We ran PBEsol on chalcopyrite AgAlSe2 (110) (t_film = 10.4 Å) and found that its ionization energy is 5.8 eV. When PdTeSe (No. 156) is calculated with rev-vdW-DF2, the DOS within ~0.2 eV of E_F is 0.452 states/eV per atom and the average electron speed at the Fermi level is 5.871 10⁵ m/s.